trigonal C5GeSi5Sn (P3m1, #156) was studied in rMS-RPBEl, where its N(E) within ~0.4 eV of EF equals 0.109 states/eV per atom.
Within vdW-DF-C09, TaMoIr10 (C2/m) is found to have a N(E) within ~0.4 eV of EF of 0.682 states/eV per atom.
triclinic CoFeGa2Mn8 (P-1, #2) was studied in r²SCAN, where its N(E) within ~0.4 eV of EF equals 1.148 states/eV per atom, its spin polarization near the Fermi level equals 10.00 % and its maximum local spin moment equals 2.790 μ_B.
Within r²SCAN, monoclinic SnY (P2_1/m, #11) is found to have a N(E) within ~0.4 eV of EF of 0.515 states/eV per atom.
Within r2SCAN-L, trigonal C6Nb5V (P-3m1, #164) is found to have a N(E) within ~0.4 eV of EF of 0.421 states/eV per atom.
SrPdFeGe2 (F222) was studied in vdW-DF2, where its N(E) within ~0.4 eV of EF equals 0.776 states/eV per atom, its spin polarization near the Fermi level equals -25.82 % and its maximum local spin moment equals 2.133 μ_B.
Within MS-B86bl, tetragonal GaGeTa4 (I422, #97) is found to have a N(E) within ~0.4 eV of EF of 0.569 states/eV per atom.
Within HSE06, monoclinic Mn2RuSc2Sn (C2/m, #12) is found to have a N(E) within ~0.4 eV of EF of 0.381 states/eV per atom, a spin polarization near the Fermi level of -31.56 %, a maximum local spin moment of 4.210 μ_B and a mixing energy relative to Sc2Ru3Sn and Sc2Mn3Sn in the P-3m1 structure of 0.679 meV/atom.
orthorhombic MgO4Ru (Pnc2, #30) (under biaxial strain of +1.6% in the (001) plane) was studied in r²SCAN, where its N(E) within ~0.4 eV of EF equals 0.621 states/eV per atom, its E_strain equals 3.494 meV/atom and its average in-plane normal stress (+ tensile, − compressive) equals 3.315 GPa.
1T-PdSe2 (P-3m1, #164) was studied in rVV10, where its N(E) within ~0.4 eV of EF equals 0.433 states/eV per atom.
Within r²SCAN, tetragonal Ag4Au3Bi4Cu (I-42m, #121) (lattice parameters set to Ag4CuAu3Sb4 values) is found to have a N(E) within ~0.4 eV of EF of 0.294 states/eV per atom.
monoclinic In2NP4Sc3 (Cm, #8) was studied in r2SCAN+D3(BJ), where its N(E) within ~0.4 eV of EF equals 0.164 states/eV per atom.
trigonal B2GaN2P (P3m1, #156) was studied in HISS, where its N(E) within ~0.4 eV of EF equals 0.074 states/eV per atom.
Within rVV10, trigonal ordered TiSe1.25Te0.75 (P3m1, #156) (lattice parameters set to Mo4Se5Te3 values) is found to have a N(E) within ~0.4 eV of EF of 0.764 states/eV per atom.
Within PBEsol, orthorhombic NbTa4V2 (Cmmm, #65) is found to have a N(E) within ~0.4 eV of EF of 0.986 states/eV per atom, a GH of 64.01 GPa, an E_VRH of 173.6 GPa, a highest phonon frequency at q = 0 for the cell used in the calculation of 332.8 cm^-1, a mixing energy relative to Ta4V3 and Ta4Nb3 in the P6/mmm structure of -1.924 meV/atom and an isotropic Poisson ratio (VRH) of 0.356.
trigonal AlMn2Pd9 (P-3m1, #164) was studied in LDA, where its N(E) within ~0.4 eV of EF equals 0.903 states/eV per atom, its spin polarization near the Fermi level equals 9.70 % and its maximum local spin moment equals 3.721 μ_B.
orthorhombic HfPt2V (Imma, #74) was studied in r2SCAN+SOC, where its N(E) within ~0.4 eV of EF equals 0.738 states/eV per atom.
trigonal ordered Sn2CdSe0.5Te2.5 (P3m1, #156) (lattice parameters set to Sn4Ge2SeTe5 values) was studied in PBEsol, where its N(E) within ~0.4 eV of EF equals 0.237 states/eV per atom.
Within rev-vdW-DF2, BaSrIr2Ge6 (Amm2) is found to have a N(E) within ~0.4 eV of EF of 0.391 states/eV per atom.
orthorhombic AgAl3Au5Zr3 (Imm2, #44) was studied in LDA, where its N(E) within ~0.4 eV of EF equals 0.341 states/eV per atom.
orthorhombic BaP2Ru2 (Fmmm, #69) was studied in r2SCAN+SOC, where its N(E) within ~0.4 eV of EF equals 0.326 states/eV per atom.
Within LDA, tetragonal Ag2CdSe4 (I4_1/a, #88) (at 2 gigapascals) (remark: doubtful: the cell's symmetry or starting geometry may have kept it from a lower structure) is found to have a N(E) within ~0.4 eV of EF of 0.391 states/eV per atom.
Within r²SCAN, L12 Ni3Pt (Pm-3m, #221) is found to have a N(E) within ~0.4 eV of EF of 1.139 states/eV per atom, a spin polarization near the Fermi level of -72.28 % and a maximum local spin moment of 0.880 μ_B.
Within vdW-DF-cx, Cr3Si-type Nb3Rh is found to have a N(E) within ~0.4 eV of EF of 0.934 states/eV per atom.